First-principles data

Calculations on Li$_{2}$Ta$_{2}$O$_{3}$Te$_{3}$ in R3 with r2SCAN yield a density of electronic states g(E) within roughly 0.2 eV on either side of the Fermi level of 0.398 states/eV per atom.